Simulation summary

Compound & Space group & Case & Method & Remark & Result \\
\hline
BaSiV2O8 & P-3m1 & - & GGA-PBEsol & doubtful & hole eff. mass (directional harmonic avg.) 1.840 m0 \\
Sr₂Lu₂O₅ & P4/mmm & - & SOGGA & doubtful & hole eff. mass (directional harmonic avg.) 1.509 m0 \\
C₇H₅NS₅ & P1̄ & - & rVV10 & - & hole eff. mass (directional harmonic avg.) 1.692 m0 \\
Ba₂SeH₂ & I4/mmm & uniaxial strain ε = -0.8% along [100] & GGA-PBEsol & doubtful: two programs disagree under PBEsol & hole eff. mass (directional harmonic avg.) 1.625 m0 \\
Ba3ZnP2O & P4/mmm & at 4.5 GPa & r²SCAN & - & hole eff. mass (directional harmonic avg.) 0.329 m0 \\
KYS₂ & R3̄m & constrained to the KLaS₂ lattice & GGA-PBEsol & - & hole eff. mass (directional harmonic avg.) 1.848 m0; Hill shear modulus 22.26 GPa; polycrystalline Young's modulus (Hill) 52.33 GPa; elastic stiffness c11 66.69 GPa; elastic stiffness c12 11.38 GPa \\
Te₂Se & P6₃mc & uniaxial strain ε = -1.5% along [0001] & rev-vdW-DF2 & doubtful: the gap is so narrow that the bands may be inverted & hole eff. mass (directional harmonic avg.) 0.209 m0 \\
CF₄ phase II & - & under 6 GPa pressure & PBEsol+D3(BJ) & doubtful & hole eff. mass (directional harmonic avg.) 7.400 m0 \\